First-principles data

* a single Si adatom on Ta(110): r2SCAN+rVV10 nearest Ta neighbor distance at the minimum-energy binding site 2.46 Å, adsorption height at the most stable site, measured from the clean surface's topmost atom 1.54 Å, Bader charge at the preferred adsorption site -0.86 e, absolute value of the Hirshfeld-projected spin moment on the adatom, most stable site 0.00 μB